Calculated properties

With r2SCAN+rVV10, we obtain for the reaction O-H* + O-Cu(dmap)* → (O)2Cu* + Hdmap (later ligand exchange; following O-H* + Cu(dmap)2 → O-Cu(dmap)* + Hdmap; the grafted Cu is bonded to one O of the surface; dmap = 1-dimethylamino-2-propoxo) on amorphous SiO₂ with 4.1 OH/nm² (in-plane supercell area 1.45 nm²) (remark: may be largely strain; one patch of a glass that a learned potential made) a length of the new Cu-O bond in the product of 1.75 Å.